{"compound": "Mg3ZnTe4", "space_group": "P-43m", "method": "r2SCAN+D3(BJ)-ATM", "static relative permittivity": 8}
{"compound": "Ag2CaSe2", "space_group": "P-3m1", "system": "in the SrAg2Se2 lattice", "method": "r2SCAN", "remark": "doubtful", "static relative permittivity": 21}